Calculated properties

- As1 Ga1 (F-43m, no. 216), oxygen on the arsenic sublattice at the As core of an undissociated 60° perfect dislocation, Burgers vector 1/2⟨110⟩, line along ⟨110⟩, glide plane (111), core structure: glide set, with a 5/7 ring and a single period, one defect per 16.0 Å of line: r²SCAN (remark: not checked against measurements) ε(+1/-1) − E<sub>VBM</sub> in the bulk 0.72 eV
- pristine Al(111), N atom (in C6H14N; bonded to 2 C, and to Al of the surface) of the adsorbed product of the step SiH3(NiPr2) → SiH3* + NiPr2*, coverage = 0.91/nm2: r²SCAN ΔSCF on r²SCAN+rVV10 geometries (remark: its lab check passed, but had no case like this; the product may have lower forms) N 1s BE (vs. E<sub>F</sub>, one-point calibration to experiment) 397.02 eV
- short-circuited capacitor of tetragonal P4mm BaTiO<sub>3</sub> (001) between a SrO-terminated SrRuO<sub>3</sub>(001) bottom electrode and a Pt(001) top electrode, TiO<sub>2</sub>-ended film 17 cation planes thick, cubic perovskite SrRuO<sub>3</sub> and fcc Pt in-plane matched to the film, abrupt single-domain, polarization pointing down: PBEsol on r²SCAN+rVV10 geometries (remark: the same calculation in HSE06 missed its lab check; sensitive to spin; a band edge is near the Fermi level in r2SCAN+rVV10, so carriers may spill into the film) E<sub>C</sub> − E<sub>F</sub> at the interface that the polarisation points away from 0.26 eV, n-type SBH (polarization into the interface) 0.00 eV, E<sub>F</sub> − E<sub>V</sub> at the interface that the polarisation points away from 1.56 eV, depth of the valence-band maximum below the electrode Fermi level (P toward the interface) 1.82 eV
- aqueous reaction between the OH⁻ anion and Si(SiH<sub>3</sub>)<sub>3</sub>-H (a cluster analogue of silicon) that breaks the Si–H bond, 6 extra explicit H2O, [etchant] = 1 M, associative pathway: r²SCAN-D4/SMD//B3LYP-D4 (remark: this method missed its lab check; the change with temperature is unreliable) log10 of the pseudo-first-order Eyring rate constant per bond in s⁻¹ at 80 °C and 1 mol/L etchant 0.7